DFT results

We ran harmonic transition-state theory on rev-vdW-DF2 on CH2CCH(ads) → CH2C(ads) + CH(ads) on Pt(111) (remark: this method missed its lab check on barriers; the barrier may be far too high, as the top wasn't joined to the reactant; no saddle, as the path falls straight to the products) and found that its log10 of the forward rate constant in s⁻¹ (200 °C) is 1.9, its log10 of the forward rate constant in s⁻¹ (300 °C) is 3.8, its log10 of the forward rate constant in s⁻¹ (400 °C) is 5.2 and its log10 of the backward rate constant in s⁻¹ (300 °C, per site at unit coverages) is -1.7.
We ran harmonic transition-state theory on RPBE//rev-vdW-DF2 on the reaction Ru(PhEt)(chd)* + O* → Ru(chd)* + cyclo[C(CH2CH3)(O)CHCHCHCHCH]* on Ru(0001) precovered with 5.0 O per nm² (1.59 nm² cell, PhEt: ethylbenzene, chd: 1,3-cyclohexadiene) (remark: only an estimate, as no saddle converged; may be too fast, as any rise to the separated fragments isn't counted) and found that its log10 of the forward rate constant in s⁻¹ (200 °C, per site at unit coverages) is -7.2, its log10 of the forward rate constant in s⁻¹ (300 °C, per site at unit coverages) is -3.5 and its log10 of the forward rate constant in s⁻¹ (400 °C, per site at unit coverages) is -0.9.
We ran harmonic transition-state theory on r2SCAN+rVV10//rev-vdW-DF2 on the reaction AlH2(N(CH3)3)* → AlH(N(CH3)3)* + H* on Al-terminated D023-ZrAl3(110) (remark: the same calculation in rev-vdW-DF2 missed its lab check on barriers) and found that its log10 of the forward rate constant in s⁻¹ (200 °C) is 9.2, its log10 of the forward rate constant in s⁻¹ (300 °C) is 10.0, its log10 of the forward rate constant in s⁻¹ (400 °C) is 10.5 and its log10 of the backward rate constant in s⁻¹ (300 °C, per site at unit coverages) is 11.3.
We ran harmonic transition-state theory on r2SCAN+rVV10//rev-vdW-DF2 on the reaction Al(CH3)* → Al* + CH3* on Al-terminated Ni2Al3(10-11) (remark: the same calculation in rev-vdW-DF2 missed its lab check on barriers; the barrier may be too low, as DFT didn't follow the whole path) and found that its log10 of the forward rate constant in s⁻¹ (200 °C) is 3.6, its log10 of the forward rate constant in s⁻¹ (300 °C) is 5.1, its log10 of the forward rate constant in s⁻¹ (400 °C) is 6.1 and its log10 of the backward rate constant in s⁻¹ (300 °C, per site at unit coverages) is 3.9.
When H loss from adsorbed AlH(CH3)2 to give Al(CH3)2* and H* on the Al/Ir termination of IrAl(110) in the presence of preadsorbed Ir (15.6 atoms nm⁻²) (1.02 nm² surface supercell) is calculated with harmonic transition-state theory on rev-vdW-DF2 (remark: this method missed its lab check on clean surfaces' barriers; a bond is so stretched that an adsorbate may be little more than its pieces; a pose with a barely broken bond is lower; an adsorbed state may be short-lived; it may split as it lands), the log10 of the forward rate constant in s⁻¹ (200 °C) is 9.2, the log10 of the forward rate constant in s⁻¹ (300 °C) is 9.9 and the log10 of the forward rate constant in s⁻¹ (400 °C) is 10.5.
When the reaction MoO2Br2* → MoOBr2* + O* on Mo(110) precovered with 14.3 Al per nm² (1.12 nm² cell) is calculated with harmonic transition-state theory on rev-vdW-DF2 (remark: this method missed its lab check on clean surfaces' barriers; an adsorbed state may be short-lived; it may split as it lands; the barrier may be far too high, as the top wasn't joined to the reactant; no saddle, as the path falls straight to the products; may be too fast, as any rise to the separated fragments isn't counted), the log10 of the forward rate constant in s⁻¹ (200 °C) is 9.0, the log10 of the forward rate constant in s⁻¹ (300 °C) is 9.6 and the log10 of the forward rate constant in s⁻¹ (400 °C) is 10.1.
When Al(CH3)2(Cp)(ads) → Al(CH3)2(ads) + Cp(ads) on RuAl(110) with Al/Ru termination is calculated with harmonic transition-state theory on rev-vdW-DF2 (remark: this method missed its lab check on barriers; an adsorbate's ring lies on the surface, and has nearly left its metal; further bonds break past the saddle), the log10 of the forward rate constant in s⁻¹ (200 °C) is 9.5, the log10 of the forward rate constant in s⁻¹ (300 °C) is 10.3 and the log10 of the forward rate constant in s⁻¹ (400 °C) is 10.9.
When the reaction CH2N(CH2)CH2* → CH2NCH2* + CH2* on Al/Cu-terminated η2-CuAl(001) (axes b < c < a) is calculated with harmonic transition-state theory on RPBE//rev-vdW-DF2 (remark: a much lower path may exist), the log10 of the forward rate constant in s⁻¹ (200 °C) is -4.0, the log10 of the forward rate constant in s⁻¹ (300 °C) is -1.0, the log10 of the forward rate constant in s⁻¹ (400 °C) is 1.1 and the log10 of the backward rate constant in s⁻¹ (300 °C, per site at unit coverages) is -6.9.
When Si2Cl6(ads) → SiCl2SiCl3(ads) + Cl(ads) on Si-terminated PtSi(011), axes b < a < c, at an Pt precoverage of 17.7 nm⁻² (1.58 nm² surface supercell) is calculated with harmonic transition-state theory on rev-vdW-DF2 (remark: this method missed its lab check on clean surfaces' barriers; may be too fast, as any rise to the separated fragments isn't counted), the log10 of the forward rate constant in s⁻¹ (200 °C) is 10.5, the log10 of the forward rate constant in s⁻¹ (300 °C) is 10.8, the log10 of the forward rate constant in s⁻¹ (400 °C) is 10.9 and the log10 of the reaction probability per collision from the gas (300 °C) is -0.3.
When the reaction Hf(NH3)Cp2Cl* → Hf(NH3)Cp2* + Cl* on Hf/N-terminated HfN(100) is calculated with harmonic transition-state theory on RPBE//rev-vdW-DF2, the log10 of the forward rate constant in s⁻¹ (200 °C) is 5.5, the log10 of the forward rate constant in s⁻¹ (300 °C) is 6.8, the log10 of the forward rate constant in s⁻¹ (400 °C) is 7.7 and the log10 of the backward rate constant in s⁻¹ (300 °C, per site at unit coverages) is 6.8.
When RhO(CH2CHCH2)(ads) → RhO(ads) + CH2CHCH2(ads) on Rh(100) is calculated with harmonic transition-state theory on optB88-vdW//rev-vdW-DF2 (remark: the same calculation in rev-vdW-DF2 missed its lab check on barriers), the log10 of the forward rate constant in s⁻¹ (200 °C) is 10.2, the log10 of the forward rate constant in s⁻¹ (300 °C) is 10.8, the log10 of the forward rate constant in s⁻¹ (400 °C) is 11.2 and the log10 of the backward rate constant in s⁻¹ (300 °C, per site at unit coverages) is 10.1.
We ran harmonic transition-state theory on r2SCAN+rVV10//rev-vdW-DF2 on the reaction (CH3)2NNH2* → N(CH3)2* + NH2* on Ir(111) precovered with 2.5 Me-amd per nm² (1.61 nm² cell, Me-amd: N,N'-dimethylacetamidinate) (remark: the same calculation in rev-vdW-DF2 missed its lab check on clean surfaces' barriers; may be too fast, as any rise to the separated fragments isn't counted) and found that its log10 of the forward rate constant in s⁻¹ (200 °C) is 11.0, its log10 of the forward rate constant in s⁻¹ (300 °C) is 11.3 and its log10 of the forward rate constant in s⁻¹ (400 °C) is 11.5.
When Cl loss from adsorbed Al(CH3)2Cl to give Al(CH3)2* and Cl* on the Al/Rh termination of RhAl(110) in the presence of preadsorbed Rh (15.8 atoms nm⁻²) (1.01 nm² surface supercell) is calculated with harmonic transition-state theory on r2SCAN+rVV10//rev-vdW-DF2 (remark: the same calculation in rev-vdW-DF2 missed its lab check on clean surfaces' barriers; an adsorbed state may be short-lived; it may split as it lands; may be too fast, as any rise to the separated fragments isn't counted), the log10 of the forward rate constant in s⁻¹ (200 °C) is 9.5, the log10 of the forward rate constant in s⁻¹ (300 °C) is 10.0 and the log10 of the forward rate constant in s⁻¹ (400 °C) is 10.3.
We ran harmonic transition-state theory on optB88-vdW//rev-vdW-DF2 on Si3H8* → SiH3SiHSiH3* + H* on Ru/Si-terminated RuSi(110) (CsCl-type) with 7.2 Cl per nm² already adsorbed (0.97 nm² surface supercell) (remark: the same calculation in rev-vdW-DF2 missed its lab check on clean surfaces' barriers; the surface itself rearranges; the layer rearranges into a higher form than its reference, and a lower one may exist; it may split as it lands; the barrier may be too high, as the path starts above the reactants' lowest state) and found that its log10 of the forward rate constant in s⁻¹ (200 °C) is 3.3, its log10 of the forward rate constant in s⁻¹ (300 °C) is 5.1 and its log10 of the forward rate constant in s⁻¹ (400 °C) is 6.3.
When WOCl4* → WCl4* + O* over Si-terminated tetragonal WSi2(112) in the presence of 3.2 N(CH3)2 per nm² (1.24 nm² surface supercell) is calculated with harmonic transition-state theory on RPBE//rev-vdW-DF2 (remark: the barrier may be far too high, as the path may not begin at the reactant's lowest pose; the surface itself rearranges; the path may rise further; only an estimate, as no saddle converged; may be too fast, as any rise to the separated fragments isn't counted; the reactant is unbound in this method, so this means little), the log10 of the forward rate constant in s⁻¹ (200 °C) is 2.9, the log10 of the forward rate constant in s⁻¹ (300 °C) is 4.6 and the log10 of the forward rate constant in s⁻¹ (400 °C) is 5.9.
We ran harmonic transition-state theory on rev-vdW-DF2 on the reaction Ni(Me-amd)2* → Ni(Me-amd)* + Me-amd* on Ni(111) (Me-amd: N,N'-dimethylacetamidinate) (remark: this method missed its lab check on barriers; the barrier may be too low, as DFT didn't follow the whole path) and found that its log10 of the forward rate constant in s⁻¹ (200 °C) is 5.5, its log10 of the forward rate constant in s⁻¹ (300 °C) is 7.3, its log10 of the forward rate constant in s⁻¹ (400 °C) is 8.5, its log10 of the backward rate constant in s⁻¹ (300 °C, per site at unit coverages) is 6.8 and its log10 of the reaction probability per collision from the gas (300 °C) is 0.0.
When the dissociation step AlH(CH3)2(ad) → AlH(CH3)(ad) + CH3(ad) on Al/Ni-terminated NiAl(110) precovered with 22.4 × 10¹⁴ Ni atoms/cm² (0.94 nm² surface supercell) is calculated with harmonic transition-state theory on rev-vdW-DF2 (remark: this method missed its lab check on clean surfaces' barriers; the surface itself rearranges; the program warned about an electronic state; the layer rearranges into a higher form than its reference, and a lower one may exist; an adsorbed state may be short-lived; it may split as it lands), the log10 of the forward rate constant in s⁻¹ (200 °C) is 10.1, the log10 of the forward rate constant in s⁻¹ (300 °C) is 10.7 and the log10 of the forward rate constant in s⁻¹ (400 °C) is 11.0.
When the reaction Mo(cyclo[CCHCHCHCH])(Cp)* → Mo(Cp)* + cyclo[CCHCHCHCH]* on Mo/Si-terminated tetragonal MoSi2(110) is calculated with harmonic transition-state theory on rev-vdW-DF2 (remark: this method missed its lab check on barriers; an adsorbate's ring lies on the surface, and has nearly left its metal; the saddle has no imaginary mode on a rigid slab), the log10 of the forward rate constant in s⁻¹ (200 °C) is 5.1, the log10 of the forward rate constant in s⁻¹ (300 °C) is 6.4 and the log10 of the forward rate constant in s⁻¹ (400 °C) is 7.4.
We ran harmonic transition-state theory on r2SCAN+rVV10//rev-vdW-DF2 on the reaction Ni(tmeda)Cl2* + SiCl3* → Ni(tmeda)Cl* + SiCl4* on Ni/Si-terminated NiSi(010) (axes b < a < c) (tmeda: tetramethylethylenediamine) (remark: the same calculation in rev-vdW-DF2 missed its lab check on barriers) and found that its log10 of the forward rate constant in s⁻¹ (200 °C, per site at unit coverages) is -7.5, its log10 of the forward rate constant in s⁻¹ (300 °C, per site at unit coverages) is -4.0, its log10 of the forward rate constant in s⁻¹ (400 °C, per site at unit coverages) is -1.5 and its log10 of the backward rate constant in s⁻¹ (300 °C, per site at unit coverages) is 1.1.
When the reaction Cu(hfac)(vtms)* → Cu(hfac)* + vtms* on Cu(111) (hfac: hexafluoroacetylacetonate, vtms: vinyltrimethylsilane, SiC5H12) is calculated with harmonic transition-state theory on rev-vdW-DF2 (remark: this method missed its lab check on barriers; only an estimate, as no saddle converged), the log10 of the forward rate constant in s⁻¹ (200 °C) is 4.7, the log10 of the forward rate constant in s⁻¹ (300 °C) is 6.1, the log10 of the forward rate constant in s⁻¹ (400 °C) is 7.0, the log10 of the backward rate constant in s⁻¹ (300 °C, per site at unit coverages) is 9.4 and the log10 of the reaction probability per collision from the gas (300 °C) is -1.2.
We ran harmonic transition-state theory on optB88-vdW//rev-vdW-DF2 on the reaction Al(dmap)I2* → AlI2* + dmap* on Al/Cu-terminated θ-CuAl2(101) (dmap: 1-dimethylamino-2-propoxide) (remark: the same calculation in rev-vdW-DF2 missed its lab check on barriers; an earlier saddle may be higher) and found that its log10 of the forward rate constant in s⁻¹ (200 °C) is 3.6, its log10 of the forward rate constant in s⁻¹ (300 °C) is 5.3, its log10 of the forward rate constant in s⁻¹ (400 °C) is 6.5, its log10 of the backward rate constant in s⁻¹ (300 °C, per site at unit coverages) is 5.7 and its log10 of the reaction probability per collision from the gas (300 °C) is -0.1.
When the reaction CO* → C* + O* on Si-terminated ZrSi2(021) (axes c < a < b) is calculated with harmonic transition-state theory on RPBE//rev-vdW-DF2, the log10 of the forward rate constant in s⁻¹ (200 °C) is -0.7, the log10 of the forward rate constant in s⁻¹ (300 °C) is 1.5, the log10 of the forward rate constant in s⁻¹ (400 °C) is 3.0, the log10 of the backward rate constant in s⁻¹ (300 °C, per site at unit coverages) is -10.0 and the log10 of the reaction probability per collision from the gas (300 °C) is -8.5.
We ran harmonic transition-state theory on r2SCAN+rVV10//rev-vdW-DF2 on the reaction between adsorbed H2O and one oxygen adatom to yield 2 surface-bound OH species on the Si/Ti-terminated (0001) face of Ti5Si3 (remark: the same calculation in rev-vdW-DF2 missed its lab check on barriers; run without spin, with rev-vdW-DF2's change with spin added; the program warned about an electronic state; an adsorbed atom has sunk below the surface; the barrier may be too low, as DFT didn't follow the whole path) and found that its log10 of the forward rate constant in s⁻¹ (200 °C, per site at unit coverages) is 3.5, its log10 of the forward rate constant in s⁻¹ (300 °C, per site at unit coverages) is 5.0 and its log10 of the forward rate constant in s⁻¹ (400 °C, per site at unit coverages) is 6.0.
When Mo(NH3)(CO)4* → Mo(NH2)(CO)4* + H* on the Mo/N-terminated β-Mo2N(001) surface is calculated with harmonic transition-state theory on rev-vdW-DF2 (remark: this method missed its lab check on barriers), the log10 of the forward rate constant in s⁻¹ (200 °C) is 1.9, the log10 of the forward rate constant in s⁻¹ (300 °C) is 3.7 and the log10 of the forward rate constant in s⁻¹ (400 °C) is 5.0.
We ran harmonic transition-state theory on optB88-vdW//rev-vdW-DF2 on the reaction Co(Me-amd)2* → Co(CH3NC(CH2)NCH3)(Me-amd)* + H* on Si-terminated CoSi2(111) precovered with 16.1 Si per nm² (1.49 nm² cell, Me-amd: N,N'-dimethylacetamidinate) (remark: the same calculation in rev-vdW-DF2 missed its lab check on clean surfaces' barriers; may be too fast, as any rise to the separated fragments isn't counted) and found that its log10 of the forward rate constant in s⁻¹ (200 °C) is -1.4, its log10 of the forward rate constant in s⁻¹ (300 °C) is 1.0, its log10 of the forward rate constant in s⁻¹ (400 °C) is 2.6 and its log10 of the reaction probability per collision from the gas (300 °C) is 0.0.